a vacuum-separated HfO2 (010) slab containing 2 cation layers and constructed from the monoclinic structure (space group P21/c) (bare) was studied in HSE06 on r2SCAN+rVV10 geometries (remark: not checked against measurements; it may have no barrier to the lower form; only metastable; the k-mesh can miss a band edge), where its ionisation energy (mean of both faces) equals 8.27 eV, its electron affinity (mean of both faces) equals 3.41 eV and its theoretical band gap (counting any surface states) equals 4.86 eV. a substrate-free ZrO2 film with a thickness of 6 cation layers, cut parallel to the (001) plane of the polar Pca21 crystal (polar axis c, 1×2 cell, with 2 × (OH⁻ added on the positive face and H⁺ added on the negative face), doped with 1 Ti for Zr per 53 Å² cell, dopants in the outermost cation layer at the polarization's positive face) was studied in r2SCAN+rVV10 (remark: not checked against measurements; sensitive to the arrangement of H; the k-mesh can miss a band edge), where its ionisation energy (polarization's positive face) equals 6.74 eV, its ionisation energy (polarization's negative face) equals 5.91 eV, its electron affinity (polarization's positive face) equals 3.10 eV, its electron affinity (polarization's negative face) equals 2.28 eV and its theoretical band gap (counting any surface states) equals 3.64 eV. Within r2SCAN+rVV10, a substrate-free Hf0.5Zr0.5O2 film with a thickness of 6 cation layers, cut parallel to the (010) plane of the polar Pca21 crystal (polar axis c, Hf and Zr in alternate planes, with 1 H2O taken up on each face per 27 Å² cell) (remark: the same calculation in HSE06 missed its lab check; sensitive to the arrangement of H; the k-mesh can miss a band edge) is found to have an ionisation energy (from the bulk band edge, mean of both faces) of 6.88 eV. Within r2SCAN+rVV10, a free-standing (010) film of 6 cation layers cut from polar orthorhombic (Pca21) ZrO2 (polar axis c, with 4 H2O taken up on each face per 27 Å² cell) (remark: the same calculation in HSE06 missed its lab check; some molecules are loosely bound and turn easily; sensitive to the arrangement of H; the k-mesh can miss a band edge) is found to have an ionisation energy (from the bulk band edge, face with the higher vacuum level) of 7.74 eV and an ionisation energy (from the bulk band edge, face with the lower vacuum level) of 6.28 eV.